crystal; symmetry; case; method; surface energy per unit area [J m⁻²]
Zr₃S₂; P6₃/mmc, no. 194; (101̄3) facet; r2SCAN; 1.8
TaNbGeSi₃; P4mm, no. 99; (102) facet; PBEsol; 2.1
Li₂In₄AlAs₃Se₄; Cmc2₁, no. 36; (010) facet; r2SCAN+rVV10; 0.3
SrI2·6H2O; P321; (0001) surface; r2SCAN+rVV10; 0.3